formula, case, theory, remark, theoretical bandgap energy (counting any defect levels) [eV]
monoclinic HfO2 of space group P21/c doped with Sc at a 3.12% cation-site fraction and H at a 1.56% anion-site fraction, "stress-free, one quasi-random Hf31ScO63H cell", r2SCAN+rVV10, not checked against measurements, 4.6